Simulation summary

Ru(0001) with one hcp-bound O atom per four top-layer Ru atoms (2×2 periodicity), C atom (bonded to H, 2 C and Ru; one of 5 alike) of intact adsorbed (benzene)(1,3-cyclohexadiene)ruthenium, adsorbate coverage of 0.99 per nm² by r2SCAN ΔSCF on r2SCAN+rVV10 geometries (remark: its lab check passed, but had no case like this; partly dissociated, with a bond stretched by over 18%; at best metastable, as a reacted form is lower) -> C 1s BE (vs. EF, one-point calibration to experiment) 284.31 eV